(110)-oriented SrTiO3/SrZrO3 perovskite superlattice, period of 1 + 3 cation planes, relaxed to zero stress by DFT-LDA (remark: not checked against measurements) -> total energy minus the combined energy of 0.25 SrTiO3 and 0.75 SrZrO3, each in the perovskite structure 62.6 meV per formula unit